compound & symmetry & theory & calculated band gap Eg [eV] & expt. \\
\hline
ZrAg₃NaS₄ & P4̄3m, #215 & MVS & 2.22 & - \\
scheelite-type VLuO₄ & I4₁/a, #88 & HSE12s & 4.75 & VLuO4 (I41/amd): band gap 3.8 eV (single crystal) \\